Calculated properties

crystal	space group	case	method	result
rock salt TaC	-	under biaxial strain of +1.6% in the (001) plane, other dimensions fixed	PET-OMAD-S (machine-learned potential)	lowest optical-branch frequency at the BZ center (negative for an imaginary mode) 513.8 cm-1
WSi	Pm-3m	-	optB88-vdW	atomic volume 14.4 Å3/atom